First-principles data

We ran DFT-r2SCAN on the B-B pair (B$_{\mathrm{Ga}}$–B$_{\mathrm{Ga}}$) in wurtzite gallium(III) nitride (P6$_{3}$mc, hexagonal) (charge +1, C1 symmetry, local vibrational mode: the 13th highest of 13 found about its light atoms, mostly of atoms other than the defect's B and B, in a phonon gap) (remark: its lab check passed, but had no case like this; further local modes may be missing) and found that its isotope shift of the harmonic wavenumber (¹⁰B in place of ¹¹B at both of the defect's B) is 1.4 cm-1 and its isotope shift of the harmonic wavenumber (¹⁵N in place of ¹⁴N at an N 1.60 Å from the defect's B) is -6.7 cm-1.